DFT results

V₄MgO₉ (space group P4/n, tetragonal)
functional: r2SCAN+U
vibrational free energy (50 K): 75 meV/atom
vibrational free energy (100 K): 74 meV/atom
vibrational free energy (200 K): 66 meV/atom
vibrational free energy (298 K): 52 meV/atom
vibrational free energy (600 K): -28 meV/atom
vibrational free energy (1000 K): -187 meV/atom

IrSiTe (space group P2₁/c, monoclinic)
functional: r2SCAN meta-GGA
vibrational free energy (50 K): 40 meV/atom
vibrational free energy (100 K): 37 meV/atom
vibrational free energy (200 K): 22 meV/atom
vibrational free energy (298 K): -3 meV/atom
vibrational free energy (600 K): -121 meV/atom
vibrational free energy (1000 K): -335 meV/atom

KVO₆S (space group P2₁2₁2₁, orthorhombic)
functional: r2SCAN meta-GGA
vibrational free energy (50 K): 84 meV/atom
vibrational free energy (100 K): 81 meV/atom
vibrational free energy (200 K): 70 meV/atom
vibrational free energy (298 K): 53 meV/atom
vibrational free energy (600 K): -35 meV/atom
vibrational free energy (1000 K): -202 meV/atom

Sn₂La (space group Cmmm, orthorhombic)
functional: r2SCAN meta-GGA
vibrational free energy (50 K): 16 meV/atom
vibrational free energy (100 K): 8 meV/atom
vibrational free energy (200 K): -22 meV/atom
vibrational free energy (298 K): -65 meV/atom
vibrational free energy (600 K): -241 meV/atom
vibrational free energy (1000 K): -534 meV/atom

Ba2Mg3Si4 (space group C2/m)
functional: r2SCAN meta-GGA
vibrational free energy (50 K): 36 meV/atom
vibrational free energy (100 K): 33 meV/atom
vibrational free energy (200 K): 17 meV/atom
vibrational free energy (298 K): -9 meV/atom
vibrational free energy (600 K): -132 meV/atom
vibrational free energy (1000 K): -354 meV/atom

ordered Sr₃.₅Ca₀.₅PtO₆ (space group R32, rhombohedral)
functional: r2SCAN meta-GGA
vibrational free energy (50 K): 53 meV/atom
vibrational free energy (100 K): 51 meV/atom
vibrational free energy (200 K): 39 meV/atom
vibrational free energy (298 K): 19 meV/atom
vibrational free energy (600 K): -81 meV/atom
vibrational free energy (1000 K): -271 meV/atom

MnMg₂AsO₆ (space group P1, triclinic)
functional: r2SCAN+U
vibrational free energy (50 K): 76 meV/atom
vibrational free energy (100 K): 76 meV/atom
vibrational free energy (200 K): 70 meV/atom
vibrational free energy (298 K): 59 meV/atom
vibrational free energy (600 K): -11 meV/atom
vibrational free energy (1000 K): -158 meV/atom

Ag₂TeO₃ (silver tellurite) (space group P2₁/c, monoclinic)
functional: r2SCAN meta-GGA
vibrational free energy (50 K): 42 meV/atom
vibrational free energy (100 K): 36 meV/atom
vibrational free energy (200 K): 13 meV/atom
vibrational free energy (298 K): -18 meV/atom
vibrational free energy (600 K): -156 meV/atom
vibrational free energy (1000 K): -396 meV/atom

Ag₃SbSe₂S₂ (space group C2, monoclinic)
functional: r2SCAN+rVV10
vibrational free energy (50 K): 24 meV/atom
vibrational free energy (100 K): 16 meV/atom
vibrational free energy (200 K): -12 meV/atom
vibrational free energy (298 K): -51 meV/atom
vibrational free energy (600 K): -213 meV/atom
vibrational free energy (1000 K): -489 meV/atom

TbBS₃ (space group Pna2₁, orthorhombic)
functional: r2SCAN meta-GGA
vibrational free energy (50 K): 55 meV/atom
vibrational free energy (100 K): 53 meV/atom
vibrational free energy (200 K): 38 meV/atom
vibrational free energy (298 K): 16 meV/atom
vibrational free energy (600 K): -92 meV/atom
vibrational free energy (1000 K): -292 meV/atom

scheelite calcium tungsten oxide
functional: r2SCAN meta-GGA
vibrational free energy (50 K): 69 meV/atom
vibrational free energy (100 K): 68 meV/atom
vibrational free energy (200 K): 57 meV/atom
vibrational free energy (298 K): 39 meV/atom
vibrational free energy (600 K): -52 meV/atom
vibrational free energy (1000 K): -226 meV/atom

MnMgBi₂O₆ (space group R3, rhombohedral)
functional: r2SCAN+U
vibrational free energy (50 K): 61 meV/atom
vibrational free energy (100 K): 59 meV/atom
vibrational free energy (200 K): 48 meV/atom
vibrational free energy (298 K): 29 meV/atom
vibrational free energy (600 K): -64 meV/atom
vibrational free energy (1000 K): -244 meV/atom